DFT results

DFT (PBEsol) gives a single Ru adatom on the Cu(100) surface whose outermost layer is one-quarter Au (remark: not checked against measurements; the adatom is metastable, as it's lower once it enters or rearranges the surface; the added element's arrangement is assumed) a surface migration energy by the hopping mechanism, easiest direction of 0.775 eV and a surface exchange barrier of 0.378 eV.
rev-vdW-DF2 gives a single Rh atom adsorbed on Mo(110) precovered with a (2×1) half monolayer of O in threefold hollows (remark: the same calculation in r2SCAN+rVV10 missed its lab check on barriers; the adatom is metastable, as it's lower once it enters or rearranges the surface) a surface migration energy by the hopping mechanism, easiest direction of 0.825 eV and an Ea for hopping along the second-fastest diffusion direction of 1.381 eV.
RPBE gives a single Mo adatom on the Ta(110) surface whose outermost layer is one-quarter Ag (remark: not checked against measurements; the added element's arrangement is assumed) a surface migration energy by the hopping mechanism, easiest direction of 1.140 eV and a surface exchange barrier of 0.446 eV.
DFT (PBEsol) gives Mo adatom on Mo(1 ML)/W(110), pseudomorphic (remark: not checked against measurements; the added element's arrangement is assumed) a surface migration energy by the hopping mechanism, easiest direction of 0.633 eV.
r2SCAN+rVV10 gives a single Mo adatom on the Ru(0001) surface whose outermost layer is one-quarter Co (remark: not checked against measurements; the added element's arrangement is assumed) a surface migration energy by the hopping mechanism, easiest direction of 0.689 eV.
DFT (PBEsol) gives a single Ru adatom on one layer of pseudomorphic Rh on Ir(111) (remark: not checked against measurements; the added element's arrangement is assumed) a surface migration energy by the hopping mechanism, easiest direction of 0.249 eV.
r2SCAN+rVV10 gives a copper adatom on cobalt (10-10) (remark: this method missed its lab check on barriers) a surface migration energy by the hopping mechanism, easiest direction of 0.056 eV, an Ea for hopping along the second-fastest diffusion direction of 0.791 eV and a surface exchange barrier of 0.974 eV.
rev-vdW-DF2 predicts that a single cobalt adatom on the hydrogen-terminated (111) surface of silicon (one hydrogen atom per top-layer atom) (remark: the same calculation in r2SCAN+rVV10 missed its lab check on barriers; the adatom is metastable, as it's lower once it enters or rearranges the surface; it may sink or react before it hops; it lies within the top layers, so is no ordinary adatom) has a surface migration energy by the hopping mechanism, easiest direction of 1.005 eV.
rev-vdW-DF2 predicts that a single Mo adatom on bare TiN(111), ending in Ti (remark: the same calculation in r2SCAN+rVV10 missed its lab check on barriers; the search for paths was incomplete; a saddle lies slightly off the traced path; the program warned about an electronic state) has a surface migration energy by the hopping mechanism, easiest direction of 0.208 eV.
RPBE gives one O adatom on a bare (001)-oriented surface of the tetragonal W2N polymorph with the β-Mo2N crystal structure (remark: the same calculation in r2SCAN+rVV10 missed its lab check on barriers; the surface is metastable, as it has a lower form) a surface migration energy by the hopping mechanism, easiest direction of 0.682 eV and an Ea for hopping along the second-fastest diffusion direction of 0.687 eV.